Computed values

crystal & space group & system & functional & remark & surface energy per unit area [J m-2] \\
\hline
ZnHg₂MgS₄ & R3m & (112̄0) face, 10.1 Å slab & r2SCAN+D3(BJ)+SOC & doubtful: it includes the strain energy of another functional's geometry & 0.5 \\
tin arsenide & P6₃/mmc & (101̄0) face, 3.4 Å slab & HSE06 & doubtful: it includes the strain energy of another functional's geometry & 0.6 \\